- gaseous Ti(SiH2Cl)Cl3: ωB97X-D3(BJ) electric dipole moment 1.08 D
- monoclinic indium gallium zinc oxide in P2/m, #10, N at an interstitial site, cation-ordered cell, minimum-energy defect configuration for every charge state: r²SCAN (remark: not checked against measurements) Ω_rel at q = 0 11.8 Å3
- α-cristobalite SiO2(101) with 4.9 Q3 silanols (single Si-OH) per nm², reaction O-Hf(NEt2)3* → O-HfH(NEt2)2* + EtN=CHMe (β-hydride elimination; following O-H* + Hf(NEt2)4 → O-Hf(NEt2)3* + HNEt2; the grafted Hf is bonded to one O and one OH of the surface), A = 1.63 nm² per surface cell: transition-state theory on HSE06-D3(BJ)//r²SCAN+rVV10 (remark: not checked against measurements; the products lie above the transition state) decadic logarithm of the kinetic constant for passing over the barrier, k in s⁻¹, at 100 °C -10.6, decadic logarithm of the kinetic constant for passing over the barrier, k in s⁻¹, at 200 °C -5.7, decadic logarithm of the kinetic constant for passing over the barrier, k in s⁻¹, at 300 °C -2.4, decadic logarithm of the kinetic constant for passing over the barrier, k in s⁻¹, at 400 °C -0.2
- HfO2:Y (tetragonal P42/nmc, 6.25 cat.% Y, compensating V_O at 1.56% of O sites, dopants sequentially filling adjacent cation planes ⊥ polar-phase c axis), fully relaxed Hf30Y2O63 supercell: r²SCAN+rVV10 (remark: this method missed its lab check; the cell is held, and may deform if free) average low-frequency dielectric constant at constant strain 56.8, lowest principal clamped static permittivity ε^S 20.8, intermediate principal static κ at fixed strain 58.9, ε_max^S (static, largest principal value) 90.6
- Ca4Hf3O10 member of the Ruddlesden-Popper homologous series, unstressed P21/c phase, ideal Ruddlesden-Popper setting with a ≤ b: r²SCAN+rVV10 (remark: this method missed its lab check; the Ruddlesden-Popper cell can't hold tilts that may lower it) soft-mode frequency along the a axis 182 cm⁻¹, wavenumber of the soft transverse optical phonon polarised along b 182 cm⁻¹, soft-mode frequency ωs in the c direction 183 cm⁻¹, fractional soft-mode contribution to ε_ion along a 0.15, soft-mode fraction of the ionic dielectric constant along b 0.15, fraction of the c-axis ionic permittivity due to the soft mode 0.24
- Al at the coincidence boundary between Ru (0001) and WC-prototype TaN (0001) terminated by Ta, solute coverage 1 atom per 1.01 nm², 16:13 coincidence cell, 13.9° rotation, TaN strained 2.2% and 2.2%: r²SCAN (remark: this method missed its lab check; an idealized interface, with no sites tried inside the TaN; the host has moments that may be an artifact; the conductor would break within itself first) Rice-Wang embrittlement energy per solute atom, signed negative for embrittlers and positive for cohesion enhancers, solute ending up on the Ru fracture surface -0.76 eV, change in ideal work of separation per area, solute remaining on the Ru surface -0.12 J m-2
- amorphous Si3N4 with 4.3 NH2 and 4.3 NH per nm², reaction C2H3O2* + H2O → AcOH + OH* at a full inhibitor layer of acetic acid (bound by AcOH + NH2* → C2H3O2* + NH3; 4.3 per nm²), 1.16 nm² cell, gas at 10 Pa: transition-state theory on r²SCAN+rVV10 (remark: this method missed its lab check on layers' densities and losses; its edge-sharing tetrahedra may be unusually reactive; one patch of a glass that a learned potential made; the saddle covers only part of the step; the slab has a lower form; the top comes before the co-reactant splits) Arrhenius activation energy of the reaction from the adsorbed state at 250 °C 0.90 eV, log10(A / s⁻¹) for the reaction from the adsorbed state at 250 °C 11.3, log10 of the first-order rate constant for reaction of the adsorbed species, in s⁻¹, at 250 °C 2.6, common logarithm of the rate coefficient for the reverse process (per second) at 250 °C 0.6, log10 of the reaction probability per impingement at T = 250 °C -8.2
- monoclinic ScAl7N8 in Cm, #8, Zn at an interstitial site, chemically ordered alloy: HSE (remark: a lower state may be missing; the host's gap may be too narrow; this method missed its lab check) (2+/0) CTL above the VBM 3.78 eV, (2+/0) CTL below the CBM 1.60 eV
- (Zn, Zr)-codoped GaN in the rocksalt structure (16.7% and 16.7% of cation sites, respectively), fully relaxed Ga32Zn8Zr8N48 supercell, one special quasi-random structure: r²SCAN+rVV10 effective coordination of Ga atoms 5.8, mean interatomic distance from Ga to its bonded neighbors 2.121 angstrom, effective coordination of Zr atoms 5.8, mean interatomic distance from Zr to its bonded neighbors 2.191 angstrom, effective coordination of Zn atoms 5.7, mean interatomic distance from Zn to its bonded neighbors 2.197 angstrom
- cubic gallium(III) antimonide in F-43m, #216, anti-phase boundary on the (110) plane, free-electron density of 2×10²⁰ /cm³: PBEsol on r²SCAN geometries (remark: not checked against measurements) planar fault energy 170 mJ/m²
- orthorhombic LuCu2 in Imma, #74, axes labelled in order of increasing length, a to c: r²SCAN a 4.217 angstrom, lattice parameter b 6.590 angstrom, cell parameter along the c axis 7.161 angstrom
- a-In–Ga–Zn–O with cation ratio In:Ga:Zn = 2:3:1, O atom (bonded to 2 Ga and 1 Zn; 2.81 Å from the defect) at interstitial H (charge +1; as a hydroxyl; nearest metals Ga at 2.4 Å, In at 2.4 Å, Zn at 2.5 Å, Ga at 2.6 Å and Ga at 2.9 Å): r²SCAN (remark: not checked against measurements; a learned potential made the glass; without the cell's charged background, about 0.2 eV higher per unit of positive charge; with the core hole its sign may differ) initial-state O 1s core-level binding energy shift relative to the O average in the defect-free film -0.07 eV, initial-state O 1s core-level shift (CLS) from the same atom's binding energy in the pristine structure 0.46 eV
- Si-on-C substitutional center near the interface of SiO2 with the polar basal planes of 4H-SiC, 5.8 Å into 4H-SiC from interface 2 (C face, (000-1), 4H-SiC/SiO2), site bonded to 4 Si: r²SCAN (remark: one site in one model; one charge is only metastable; the same calculation in HSE06 missed its lab check) thermodynamic transition level ε(+2/+1) relative to the 4H-SiC valence band maximum -0.30 eV
- ordered inverse spinel dizinc stannate in P4_122, #91, substitutional Bi impurity at the Zn site, substitutional on Wyckoff letter c (multiplicity 4), oxygen coordination number 4, mean neighbour distance 1.99 Å: HSE FWHM at 300 K of the luminescence from electron capture by a centre of charge +2 0.59 eV
- a-HfO2 with a surface OH coverage of 6.7 per nm², reaction O-H* + Hf(MeCp)2Me(OMe) → O-Hf(MeCp)2(OMe)* + CH4 (Hf(MeCp)2Me(OMe) = methoxo(methyl)bis(methylcyclopentadienyl)hafnium) at a full inhibitor layer of butylphosphonic acid (bound by BuPO3H2 + OH* → PC4H10O3* + H2O; 3.3 per nm²), A = 1.19 nm² per cell: r²SCAN+rVV10 (remark: a spectator ligand has slipped on or left its metal; an unconfirmed saddle; one patch of a glass that a learned potential made) length of the reacting H–C bond in the transition-state structure 1.43 angstrom, length of the reacting Hf–O bond in the transition-state structure 3.08 angstrom, length of the reacting O–H bond in the transition-state structure 1.23 angstrom, length of the reacting Hf–C bond in the transition-state structure 2.40 angstrom
- sinoite (disilicon dinitride oxide), missing Si atom, μ_tot(q = +1) = 1 μB, μ_tot(q = 0) = 0 μB: DD-r²SCAN (+/0) CTL above the VBM 2.17 eV, (+/0) CTL below the CBM 5.88 eV
- reaction Mo(N(CH3)2)4* → Mo(CH3NCH2)(N(CH3)2)3* + H* on Mo(110) precovered with 11.4 H per nm², in-plane cell area 1.75 nm²: RPBE//rev-vdW-DF2 (remark: the reactant is unbound in this method, so this means little) intrinsic activation energy of the surface step, from the adsorbed reactant 0.88 eV
- polar dissociation of an isolated C2HF molecule to CF⁺ and CH⁻ by electron impact, parent molecule: fluoroacetylene: PBE0-D3(BJ)//ωB97X-D3(BJ) (remark: not checked against measurements) thermochemical threshold at 0 K 15.64 eV
- borosilicate glass with four B to 15 Si (modelled as Si30B8O72), reaction B-O + NH3 → B-NH2 + H-O of one molecule with one B-O bond, lowest found in a search over such bonds: r²SCAN on r²SCAN+rVV10 geometries (remark: the same calculation in r2SCAN+rVV10 missed its lab check on reaction energies; the glass is a bond-switching model) E(product) − E(empty glass) − E(free molecule) -0.47 eV
- elementary step *H2 → 2 *H on Ru(0001) in the presence of 1.3 adsorbed EtCp per nm², in-plane cell area 1.59 nm²: RPBE//rev-vdW-DF2 reverse activation barrier from the separately adsorbed products 0.41 eV, saddle-point energy with respect to the gaseous reactant -0.05 eV
- H2(ads) → 2 H(ads) on Ir(111) covered with 1.9 CH2CHCH2 nm⁻², in-plane cell area 1.03 nm²: rev-vdW-DF2 (remark: the saddle is mainly another motion than the bond's breaking) H–H separation in the transition state of the bond undergoing scission 0.77 angstrom, ν‡ (magnitude of the imaginary frequency, fixed slab) 375 cm⁻¹, net charge on the adsorbate at the saddle point (Bader partitioning) 0.00 e, ZPE difference between transition state and initial state 0.00 eV
- an SnS-type monolayer of SnS, relaxed from a polar start: PBEsol in Quantum ESPRESSO on VASP's geometries (remark: not checked against measurements) 2D in-plane polarization Pin 138 pC/m
- clean (10-10) surface of GaN following HCl adsorption to a coverage of 3.0 molecules/nm², removal of one surface atom as NH3(g), surface area of 0.99 nm² per cell: RPBE//r²SCAN+rVV10 (remark: not checked against measurements; an upper bound) energy of removal at the most favourable site found, using surface ligands where any are needed 4.58 eV
- the reaction Al(Me-amd)I* → AlI* + Me-amd* on Al/Ni-terminated NiAl(110), Me-amd: N,N'-dimethylacetamidinate: RPBE//rev-vdW-DF2 (remark: only an estimate, as no saddle converged) intrinsic activation energy of the surface step, from the adsorbed reactant 0.71 eV